First-principles data

* La6ZnGe2S14 in P3: r2SCAN electronic contribution to the dielectric constant 6.53, phonon contribution to the static permittivity 14.4, refractive index (RI) 2.56, birefringence δ 0.010, optical reflectivity at photon energies below Eg 0.191, electronic polarizability volume 84.3 Å³ per formula unit
* CaVSi₂O₇ in C2: HSE06 electronic contribution to the dielectric constant 3.59, refractive index (RI) 1.89, birefringence δ 0.067, optical reflectivity at photon energies below Eg 0.095, electronic polarizability volume 13.6 Å³ per formula unit
* Sr₄IrO₆ in R3̄c: HSE06 electronic contribution to the dielectric constant 4.18, refractive index (RI) 2.05, birefringence δ 0.041, optical reflectivity at photon energies below Eg 0.118, electronic polarizability volume 20.0 Å³ per formula unit
* SrMn(AsO₄)₂ in C2/m: HSE06 electronic contribution to the dielectric constant 3.70, refractive index (RI) 1.92, birefringence δ 0.124, optical reflectivity at photon energies below Eg 0.100, electronic polarizability volume 17.8 Å³ per formula unit
* MnHfTiO6 in P42nm: r2SCAN+U and HSE06 electronic contribution to the dielectric constant 5.95, phonon contribution to the static permittivity 32.5, refractive index (RI) 2.44, birefringence δ 0.154, optical reflectivity at photon energies below Eg 0.175, electronic polarizability volume 14.4 Å³ per formula unit
* CaSnO₂S in P4mm: HSE06 electronic contribution to the dielectric constant 4.20, refractive index (RI) 2.05, birefringence δ 0.158, optical reflectivity at photon energies below Eg 0.119, electronic polarizability volume 10.5 Å³ per formula unit
* Mg3SeS2 in Immm: r2SCAN electronic contribution to the dielectric constant 5.18, phonon contribution to the static permittivity 11.0, refractive index (RI) 2.28, birefringence δ 0.003, optical reflectivity at photon energies below Eg 0.152, electronic polarizability volume 15.5 Å³ per formula unit
* MnSO₄ (manganous sulfate) in Pnma: HSE06 electronic contribution to the dielectric constant 2.70, refractive index (RI) 1.64, birefringence δ 0.008, optical reflectivity at photon energies below Eg 0.059, electronic polarizability volume 6.43 Å³ per formula unit
* BiMg₂VO₆ in Pnma: HSE06 electronic contribution to the dielectric constant 3.62, refractive index (RI) 1.90, birefringence δ 0.137, optical reflectivity at photon energies below Eg 0.097, electronic polarizability volume 14.7 Å³ per formula unit
* NaLi2PO4 in Pnma: HSE06 electronic contribution to the dielectric constant 2.34, refractive index (RI) 1.53, birefringence δ 0.006, optical reflectivity at photon energies below Eg 0.044, electronic polarizability volume 6.17 Å³ per formula unit; vs measured: refractive index = 1.541 (nalipoite, single crystal, at 589 nm, greatest principal value)
* NiSiF₆ (nickel(II) hexafluorosilicate) in R3̄: HSE06 electronic contribution to the dielectric constant 2.10, refractive index (RI) 1.45, birefringence δ 0.007, optical reflectivity at photon energies below Eg 0.034, electronic polarizability volume 5.54 Å³ per formula unit
* EuMoO₄F in P2₁/c: r2SCAN and HSE06 electronic contribution to the dielectric constant 3.42, phonon contribution to the static permittivity 7.05, refractive index (RI) 1.85, birefringence δ 0.050, optical reflectivity at photon energies below Eg 0.089, electronic polarizability volume 10.9 Å³ per formula unit
* LiBeP in P4/nmm: HSE06 electronic contribution to the dielectric constant 7.43, refractive index (RI) 2.73, birefringence δ 0.288, optical reflectivity at photon energies below Eg 0.215, electronic polarizability volume 6.36 Å³ per formula unit
* BaAg2SiSe4 in I-42m: r2SCAN and r2SCAN+rVV10 (remark: has imaginary modes) electronic contribution to the dielectric constant 6.63, phonon contribution to the static permittivity 3.99, refractive index (RI) 2.58, birefringence δ 0.241, optical reflectivity at photon energies below Eg 0.194, electronic polarizability volume 32.0 Å³ per formula unit
* Cu2ZnSiTeSe3 in Cm: r2SCAN electronic contribution to the dielectric constant 9.10, phonon contribution to the static permittivity 2.30, refractive index (RI) 3.02, birefringence δ 0.127, optical reflectivity at photon energies below Eg 0.252, electronic polarizability volume 31.2 Å³ per formula unit
* La₄SiO₈ in Pnma: HSE06 electronic contribution to the dielectric constant 3.69, refractive index (RI) 1.92, birefringence δ 0.047, optical reflectivity at photon energies below Eg 0.099, electronic polarizability volume 22.7 Å³ per formula unit